Relaxed structures from a DFT study of the reaction O-H* + InMe3 → O-InMe2* + CH4 (first ligand exchange) on hydroxylated monoclinic ZrO2(-111), with 2.3 terminal OH, 2.3 bridging OH and 2.3 H2O per nm²

They can include metastable forms and reference structures, such as a clean host or a free molecule. Learned potentials proposed many of the starting structures, and made any amorphous part.

A slab (C2H29InO84Zr36), relaxed in r2SCAN+rVV10 with the first 54 atoms held:
152
Lattice="11.9703 0 0 -4.9808 11.1149 0 0 0 27.5" pbc="T T F"
H 5.86 0.413 6.001
H 0.212 4.119 6
H 6.529 7.819 6
H 2.756 1.686 6.136
H 9.077 5.382 6.142
H 3.428 9.094 6.138
O 3.111 2.58 6.241
H 2.304 3.185 6.204
O -2.541 6.278 6.242
H 8.622 6.88 6.203
O 3.781 9.988 6.242
H 2.974 10.592 6.203
O 6.649 0.411 6.551
O 0.999 4.117 6.552
O 7.317 7.815 6.551
H 7.423 2.475 6.791
H 1.771 6.178 6.792
H -3.879 9.885 6.791
O 7.936 3.178 7.227
O 2.284 6.882 7.227
O -3.366 10.587 7.227
O 10.723 0.509 7.805
O 5.073 4.215 7.805
O -0.578 7.92 7.805
O 4.259 0.51 7.94
O -1.391 4.214 7.941
O 4.928 7.92 7.941
Zr 9.599 2.321 8.351
Zr 3.822 2.596 8.441
Zr 3.948 6.026 8.35
Zr -1.828 6.301 8.441
Zr -1.702 9.731 8.35
Zr 4.492 10.006 8.441
O 8.315 0.715 8.514
O 2.665 4.42 8.515
O -2.986 8.125 8.513
Zr 6.312 0.16 8.611
O 1.773 2 8.565
Zr 0.662 3.865 8.612
O 8.094 5.705 8.568
Zr 6.982 7.569 8.611
O 2.442 9.41 8.565
Zr 0.514 0.441 8.912
Zr 6.833 4.146 8.912
Zr 1.183 7.851 8.911
O 5.869 2.146 9.228
O 0.219 5.851 9.228
O 6.539 9.556 9.228
O -0.573 2.288 9.497
O 5.747 5.994 9.497
O 0.096 9.698 9.497
O 8.567 3.174 9.825
O 2.917 6.88 9.825
O -2.733 10.584 9.825
O 3.773 2.901 10.489
O -1.878 6.602 10.494
O 4.448 10.316 10.495
O 6.676 0.196 10.878
O 1.023 3.904 10.876
O 7.349 7.62 10.876
O 0.221 0.33 11.05
O 6.538 4.041 11.048
O 0.891 7.745 11.049
Zr 5.518 2.043 11.397
Zr -0.131 5.748 11.399
Zr 6.185 9.452 11.397
O 4.247 0.454 11.642
O 4.914 7.871 11.621
Zr -0.259 2.346 11.659
O -1.403 4.164 11.654
Zr 6.068 6.055 11.657
Zr 0.412 9.753 11.659
O -1.569 9.145 11.847
Zr -2.709 10.968 11.843
O 9.739 1.737 11.854
Zr 8.583 3.57 11.855
O 4.095 5.44 11.861
Zr 2.944 7.264 11.85
Zr 8.469 0.154 12.075
Zr 2.82 3.854 12.073
Zr -2.832 7.55 12.08
O 1.787 1.859 12.441
O 8.098 5.576 12.447
O 2.46 9.272 12.443
O 7.309 1.999 12.601
O 1.662 5.703 12.608
O -3.997 9.408 12.638
O 4.548 2.973 12.98
O -1.083 6.701 12.985
O 5.241 10.391 12.999
O -0.24 2.709 13.687
O 6.084 6.494 13.671
O 0.423 10.119 13.689
O 8.917 3.619 14.006
O 3.275 7.324 14.009
O -2.379 11.028 13.995
O 8.114 0.055 14.231
O 2.46 3.748 14.233
O -3.168 7.47 14.244
Zr 1.51 1.761 14.582
Zr 7.787 5.49 14.632
Zr 2.186 9.163 14.58
O 6.545 3.881 14.831
Zr -3.627 9.444 14.845
O 0.262 0.192 14.935
Zr 7.674 2.037 14.856
Zr 2.029 5.739 14.857
O 0.916 7.606 14.908
O 5.671 1.468 14.991
Zr 4.513 3.304 15.022
O 0.017 5.181 14.963
Zr -1.13 7.006 15.03
Zr 5.186 10.725 15.029
O 6.367 8.909 15.088
Zr -1.276 3.592 15.151
Zr 5.085 7.265 15.205
Zr -0.596 10.997 15.162
O 9.729 1.682 15.535
O 4.058 5.374 15.53
O -1.6 9.112 15.578
O 3.26 1.69 15.7
O -2.382 5.405 15.701
O 3.938 9.128 15.683
O 6.701 6.345 16.201
O 0.388 2.715 16.279
O 1.067 10.115 16.278
H 0.902 3.414 16.718
H 1.585 10.8 16.731
O 7.365 1.886 16.929
O 1.686 5.498 16.923
O -3.866 9.201 17.044
H 11.222 0.727 17.234
O 5.262 3.422 17.21
H 5.619 4.323 17.203
O -0.387 7.069 17.223
H 6.072 2.823 17.265
H 0.412 6.45 17.264
H -0.01 7.959 17.28
O 5.91 10.93 17.267
H -2.97 9.26 17.398
H 6.715 10.371 17.35
H 8.161 1.882 17.468
H 2.476 5.494 17.472
H 4.686 8.597 17.843
In 7.199 7.389 18.001
H -2.577 5.844 18.273
C 5.175 7.931 18.556
H 4.588 7.013 18.655
C 8.843 6.44 18.998
H -2.447 7.175 19.428
H 5.168 8.433 19.525
H 8.467 5.802 19.798

A slab (C2H29InO84Zr36), relaxed in r2SCAN+rVV10 with the first 54 atoms held:
152
Lattice="11.9703 0 0 -4.9808 11.1149 0 0 0 27.5" pbc="T T F"
H 5.86 0.413 6.001
H 0.212 4.119 6
H 6.529 7.819 6
H 2.756 1.686 6.136
H 9.077 5.382 6.142
H 3.428 9.094 6.138
O 3.111 2.58 6.241
H 2.304 3.185 6.204
O -2.541 6.278 6.242
H 8.622 6.88 6.203
O 3.781 9.988 6.242
H 2.974 10.592 6.203
O 6.649 0.411 6.551
O 0.999 4.117 6.552
O 7.317 7.815 6.551
H 7.423 2.475 6.791
H 1.771 6.178 6.792
H -3.879 9.885 6.791
O 7.936 3.178 7.227
O 2.284 6.882 7.227
O -3.366 10.587 7.227
O 10.723 0.509 7.805
O 5.073 4.215 7.805
O -0.578 7.92 7.805
O 4.259 0.51 7.94
O -1.391 4.214 7.941
O 4.928 7.92 7.941
Zr 9.599 2.321 8.351
Zr 3.822 2.596 8.441
Zr 3.948 6.026 8.35
Zr -1.828 6.301 8.441
Zr -1.702 9.731 8.35
Zr 4.492 10.006 8.441
O 8.315 0.715 8.514
O 2.665 4.42 8.515
O -2.986 8.125 8.513
Zr 6.312 0.16 8.612
O 1.773 2 8.566
Zr 0.662 3.864 8.612
O 8.094 5.704 8.568
Zr 6.982 7.569 8.612
O 2.442 9.41 8.565
Zr 0.514 0.441 8.912
Zr 6.834 4.146 8.912
Zr 1.183 7.85 8.912
O 5.869 2.146 9.228
O 0.219 5.851 9.228
O 6.539 9.556 9.228
O -0.573 2.288 9.497
O 5.747 5.994 9.497
O 0.096 9.698 9.497
O 8.567 3.174 9.825
O 2.917 6.88 9.825
O -2.733 10.584 9.825
O 3.772 2.894 10.491
O -1.877 6.605 10.498
O 4.441 10.304 10.494
O 6.675 0.196 10.877
O 1.023 3.914 10.881
O 7.347 7.607 10.884
O 0.218 0.333 11.047
O 6.541 4.04 11.048
O 0.894 7.743 11.051
Zr 5.519 2.041 11.398
Zr -0.144 5.754 11.412
Zr 6.188 9.451 11.4
O -1.407 4.161 11.644
O 4.25 0.458 11.658
Zr -0.259 2.349 11.657
Zr 6.065 6.051 11.658
O 4.916 7.868 11.655
Zr 0.415 9.754 11.661
O 9.738 1.733 11.845
Zr 8.588 3.554 11.847
O 4.081 5.443 11.838
Zr 2.939 7.264 11.846
O -1.561 9.145 11.844
Zr -2.713 10.967 11.841
Zr 8.471 0.146 12.079
Zr 2.819 3.855 12.07
Zr -2.817 7.554 12.093
O 1.781 1.865 12.43
O 8.107 5.562 12.451
O 2.458 9.268 12.454
O 7.309 1.994 12.61
O 1.653 5.704 12.639
O -3.987 9.405 12.612
O 4.567 3.002 12.979
O -1.077 6.691 13.006
O 5.234 10.407 12.985
O -0.247 2.732 13.688
O 6.062 6.405 13.687
O 0.426 10.104 13.69
O 8.917 3.6 14.003
O 3.251 7.317 14.002
O -2.392 11.041 13.985
O 8.118 0.045 14.244
O 2.468 3.749 14.227
O -3.186 7.453 14.254
Zr 1.505 1.751 14.57
Zr 7.82 5.458 14.585
Zr 2.164 9.16 14.602
O 0.241 0.187 14.912
Zr 7.673 2.026 14.867
O 6.563 3.898 14.926
Zr 2.005 5.725 14.851
Zr -3.632 9.444 14.854
O 5.668 1.481 14.952
Zr 4.517 3.303 15.021
O 0.927 7.585 15.009
O 6.327 8.88 14.954
Zr 5.183 10.708 15.031
O 0.023 5.177 15.069
Zr -1.151 7.015 15.104
Zr -1.275 3.562 15.187
Zr 5.044 7.289 15.159
Zr -0.607 11.001 15.15
O -1.588 9.134 15.509
O 9.727 1.675 15.561
O 4.054 5.393 15.557
O 3.265 1.697 15.685
O -2.403 5.377 15.685
O 3.926 9.098 15.698
O 0.433 2.672 16.246
O 6.714 6.435 16.27
O 1.065 10.16 16.271
H 0.979 3.365 16.661
H 7.23 7.149 16.689
H 1.577 10.868 16.7
O 7.328 1.782 16.928
O -3.968 9.131 16.911
O 1.809 5.178 16.966
O 5.225 3.341 17.237
O -0.756 7.171 17.24
O 5.906 10.708 17.236
H 11.251 0.484 17.337
H 6.021 2.724 17.277
H 5.605 4.229 17.31
H 2.701 5.141 17.336
H -0.372 8.052 17.334
H 6.704 10.095 17.274
H -3.171 9.084 17.447
H 8.115 1.788 17.481
H -1.929 4.35 17.87
H -0.692 3.18 18.444
In 0.295 5.764 18.466
C -1.141 4.158 18.606
H 1.944 7.798 19.119
H -1.612 4.167 19.59
C 1.54 6.985 19.725
H 2.369 6.409 20.134
H 0.977 7.413 20.554

A slab (C2H29InO84Zr36), relaxed in r2SCAN+rVV10 with the first 54 atoms held:
152
Lattice="11.9703 0 0 -4.9808 11.1149 0 0 0 27.5" pbc="T T F"
H 5.86 0.413 6.001
H 0.212 4.119 6
H 6.529 7.819 6
H 2.756 1.686 6.136
H 9.077 5.382 6.142
H 3.428 9.094 6.138
O 3.111 2.58 6.241
H 2.304 3.185 6.204
O -2.541 6.278 6.242
H 8.622 6.88 6.203
O 3.781 9.988 6.242
H 2.974 10.592 6.203
O 6.649 0.411 6.551
O 0.999 4.117 6.552
O 7.317 7.815 6.551
H 7.423 2.475 6.791
H 1.771 6.178 6.792
H -3.879 9.885 6.791
O 7.936 3.178 7.227
O 2.284 6.882 7.227
O -3.366 10.587 7.227
O 10.723 0.509 7.805
O 5.073 4.215 7.805
O -0.578 7.92 7.805
O 4.259 0.51 7.94
O -1.391 4.214 7.941
O 4.928 7.92 7.941
Zr 9.599 2.321 8.351
Zr 3.822 2.596 8.441
Zr 3.948 6.026 8.35
Zr -1.828 6.301 8.441
Zr -1.702 9.731 8.35
Zr 4.492 10.006 8.441
O 8.315 0.715 8.514
O 2.665 4.42 8.515
O -2.986 8.125 8.513
Zr 6.312 0.16 8.611
O 1.773 2 8.565
Zr 0.662 3.865 8.612
O 8.094 5.705 8.568
Zr 6.982 7.569 8.611
O 2.442 9.41 8.565
Zr 0.514 0.441 8.912
Zr 6.833 4.146 8.912
Zr 1.183 7.851 8.911
O 5.869 2.146 9.228
O 0.219 5.851 9.228
O 6.539 9.556 9.228
O -0.573 2.288 9.497
O 5.747 5.994 9.497
O 0.096 9.698 9.497
O 8.567 3.174 9.825
O 2.917 6.88 9.825
O -2.733 10.584 9.825
O 3.772 2.894 10.491
O -1.878 6.605 10.498
O 4.441 10.304 10.494
O 6.676 0.196 10.877
O 1.023 3.914 10.88
O 7.346 7.607 10.884
O 0.218 0.332 11.048
O 6.541 4.04 11.048
O 0.894 7.743 11.051
Zr 5.519 2.041 11.398
Zr -0.144 5.754 11.412
Zr 6.188 9.452 11.4
O -1.407 4.161 11.645
O 4.251 0.458 11.657
Zr -0.259 2.35 11.657
Zr 6.065 6.052 11.659
O 4.916 7.869 11.655
Zr 0.416 9.754 11.661
O 9.738 1.734 11.845
Zr 8.588 3.554 11.848
O 4.081 5.443 11.839
Zr 2.939 7.265 11.847
O -1.561 9.145 11.844
Zr -2.713 10.967 11.841
Zr 8.471 0.146 12.08
Zr 2.819 3.855 12.07
Zr -2.817 7.554 12.094
O 1.781 1.865 12.43
O 8.108 5.562 12.451
O 2.458 9.268 12.454
O 7.309 1.994 12.61
O 1.653 5.704 12.639
O -3.987 9.405 12.613
O 4.567 3.001 12.98
O -1.077 6.692 13.006
O 5.234 10.408 12.985
O -0.247 2.731 13.688
O 6.063 6.407 13.686
O 0.426 10.105 13.691
O 8.917 3.6 14.004
O 3.251 7.318 14.002
O -2.392 11.041 13.985
O 8.118 0.045 14.245
O 2.468 3.749 14.227
O -3.186 7.453 14.254
Zr 1.505 1.752 14.571
Zr 7.82 5.458 14.586
Zr 2.164 9.159 14.603
O 0.241 0.187 14.914
Zr 7.673 2.027 14.868
O 6.563 3.899 14.924
Zr 2.005 5.725 14.851
Zr -3.632 9.444 14.855
O 5.669 1.482 14.954
Zr 4.517 3.303 15.021
O 0.927 7.585 15.009
O 6.326 8.88 14.954
Zr 5.183 10.708 15.032
O 0.023 5.177 15.068
Zr -1.151 7.015 15.105
Zr -1.274 3.563 15.186
Zr 5.044 7.29 15.159
Zr -0.608 11.001 15.151
O -1.589 9.134 15.51
O 9.727 1.674 15.561
O 4.053 5.394 15.556
O 3.266 1.697 15.685
O -2.402 5.377 15.686
O 3.926 9.098 15.699
O 0.432 2.674 16.247
O 6.713 6.434 16.271
O 1.064 10.158 16.272
H 0.978 3.367 16.661
H 7.229 7.148 16.69
H 1.577 10.863 16.705
O 7.329 1.792 16.93
O -3.969 9.128 16.911
O 1.81 5.175 16.965
O 5.225 3.346 17.237
O -0.753 7.172 17.24
O 5.905 10.706 17.238
H 11.25 0.481 17.341
H 6.023 2.731 17.277
H 5.603 4.235 17.308
H 2.701 5.135 17.333
H -0.368 8.053 17.332
H 6.702 10.093 17.275
H -3.172 9.081 17.448
H 8.117 1.798 17.482
H -1.925 4.358 17.873
H -0.693 3.185 18.454
In 0.3 5.767 18.467
C -1.139 4.166 18.611
H 1.987 7.778 19.102
H -1.612 4.18 19.595
C 1.55 6.991 19.719
H 2.357 6.406 20.162
H 0.98 7.454 20.524
